[HSE06 on r2SCAN geometries] InGaZnO4 (amorphous, low density, 5.24 g/cm³), O atom (bonded to 2 Ga and 1 Zn at 1.83 to 1.95 Å), defect-free, melt-quenched sample 4 (remark: such values missed their lab check; a learned potential made the glass): ¹⁷O C_Q = 5.60 MHz